compound	system	theory	remark	log10 γ (reaction probability per gas-phase collision with the surface, no blocking by the layer, 300 °C)
the reaction MoH2(EtCp)2* → MoH(EtCp)2* + H* on Mo(110) precovered with 9.1 CO per nm²	1.75 nm² cell	harmonic transition-state theory on rev-vdW-DF2	this method missed its lab check on clean surfaces' barriers; may be too fast, as any rise to the separated fragments isn't counted	0.0
HCOOH(ads) → HCOO(ads) + H(ads) on Ru(10$\bar{1}$5) at a C$_2$H$_5$ precoverage of 5.9 nm⁻²	lateral cell area: 1.35 nm²	harmonic transition-state theory on rev-vdW-DF2	this method missed its lab check on clean surfaces' barriers; the layer has a lower arrangement that the search missed; the layer rearranges into a higher form than its reference, and a lower one may exist; the search may have missed a lower arrangement of the layer; any barrier to entering the layer is left out	-0.7